When the Mn-Ni compound Mn2Ni (Pnma, #62) is calculated with DFT (r2SCAN), the net magnetization is 0.0 μB per atom.
We ran DFT (r2SCAN) on C14 FeBe2 (P63/mmc) and found that its minimum site-exchange energy of two unlike atoms is 2.12 eV.